When the (110) surface of Ag3Cu (space group P4/mmm) (6.0 Å film) is calculated with r2SCAN+SOC, the surface energy σ is 1.11 J/m².
When hexagonal LaScO₃ (11-20) (space group P-6m2) (11.9 Å film) is calculated with HISS, the ionization potential (IP) is 6.28 eV.
We ran r2SCAN+D3(BJ) on the Cl_Se defect (site 2 of 3) in monoclinic V₂Sn₂S₅Se₃ (space group Pm) (1 in 6) and found that its net spin magnetic moment per cell is 4.951 Bohr magnetons and its maximum spin magnetic moment on a single atom is 1.505 Bohr magnetons.
We ran HSE on a (010) film of W₂Ga₂Al₇ (about 12 Å thick (on the ordered crystal's own axes), with Pb for the outermost Ga) and found that its density of electronic states g(E) within roughly 0.2 eV on either side of the Fermi level is 0.338 states/eV per atom.